Cl at an interstitial site in low-density amorphous InGaZnO4, ρ = 4.75 g cm⁻³, site where it relaxes to chloride at q = -1, with a Cl–In bond of 2.60 Å and a Cl–Ga bond of 2.67 Å, Fermi level at the CBM, referenced to ½Cl2; r2SCAN (remark: a learned potential made the glass; not checked against measurements; one site in one model; includes a lasting rearrangement of the glass); E^f (q = -1): -1.54 eV
amorphous HfO2 with 6.7 F per nm², (dimethylamino)trimethylsilane adsorbed, 1.19 nm² cell; transition-state theory on r2SCAN+rVV10 (remark: not checked against measurements; one patch of a glass that a learned potential made; the slab has a lower form); Arrhenius activation energy of molecular desorption at 250 °C: 1.42 eV; base-10 logarithm of the Arrhenius A factor for non-dissociative desorption in s⁻¹ at 250 °C: 19.4; log10[k_des,mol (s⁻¹)] at 150 °C: 2.5; log10[k_des,mol (s⁻¹)] at 250 °C: 5.7; log10[k_des,mol (s⁻¹)] at 350 °C: 7.9; log10[k_des,mol (s⁻¹)] at 450 °C: 9.5
α-cristobalite SiO2(101) with 4.9 single silanols per nm², reaction O-SiMe3* + Hf(NEtMe)4 → O-Hf(NEtMe)3* + SiMe3(NEtMe) (inhibitor's displacement; following O-H* + SiMe3(NMe2) → O-SiMe3* + HNMe2; the grafted Si is bonded to one O of the surface), 1.63 nm² cell; RPBE//r2SCAN+rVV10 (remark: not checked against measurements; other bonds change too); net reaction energy including product desorption, from separated reactants to separated products: -0.96 eV; energy of reaction from isolated reactants to adsorbed products, before any product desorbs: 1.91 eV
S in place of one Ru atom in the top plane of the stepped Ru(10-15) surface; rev-vdW-DF2; h_S above the clean-surface top atomic plane: -0.13 Å; shift of S from its lattice site: 0.15 Å; shortest S–Ru distance: 2.40 Å; AIM atomic charge q_S: -0.57 e; max. host atom displacement: 0.10 Å